At the LDA level, TiIrGa₅ (No. 123) shows a cell volume per atom of 15.6 Å³ per atom.
At the HSE level, ZrNiAuAl (No. 164) shows a B0 of 153 GPa.
According to r²SCAN, CaCdAl₈O₁₄ (No. 5) (uniaxial [010] strain of +1.5%) has a lowest zone-centre optic mode frequency (negative when imaginary) of 103.1 cm^-1, a mean high-frequency relative permittivity of 2.779 and a n∞ (orientational average) of 1.667.
At the HSE level, CaMg₅Ge₂O₂ (No. 44) shows a theoretical band gap Eg of 0.00 eV.
According to GGA-PBEsol, KLi2BiS4 (I-42m) has a ΔEf of -0.76 eV per atom.
At the SevenNet-0+D3(BJ) (machine-learned potential) level, BiTeF (No. 156) (+1.6% [112̄0] uniaxial strain, lateral dimensions fixed) (remark: doubtful: it relaxed to a cell whose proportions differ from the given one's by over 8%; without LO-TO splitting) shows a highest optical phonon frequency at Γ of 168 cm^-1.
According to HSE, Ba4Cd2BiAs3 (Cm) has a CBM effective mass of 0.13 m_e.
According to PET-MAD-S 1.6 (machine-learned potential), VRu₂Zn (No. 225) (pressure: 10 GPa) (remark: without LO-TO splitting) has a highest optical phonon frequency at Γ of 238 cm^-1.